Within PBE0-D3(BJ), gaseous Sc(SiMe3)3 is found to have a Sc-Si internuclear separation (center-ligand) of 2.727 angstrom, an IAO partial charge of the central Sc atom of 1.01 e and a q<sub>Bader</sub>(Sc), central atom of 1.51 e.
Within ωB97X-D3(BJ), the gas-phase silylation ScBr3 + SiH2Cl2 → Sc(SiHCl2)Br2 + HBr is found to have an interatomic distance R(Sc-Si) of the newly created bond in the first product of 2.61 angstrom, a Sc–Si Mayer bond order in the first product (new bond) of 0.73, a Hirshfeld charge of Sc in the first product of 0.43 e, a length of the newly formed H–Br bond in the second product of 1.42 angstrom and a Mayer bond order (MBO) of the newly formed H–Br bond in the second product of 0.99.
Within PBE0-D3(BJ), gaseous Sc(SiH3)3 is found to have a Sc-Si internuclear separation (center-ligand) of 2.722 angstrom, an IAO partial charge of the central Sc atom of 1.23 e and a q<sub>Bader</sub>(Sc), central atom of 1.69 e.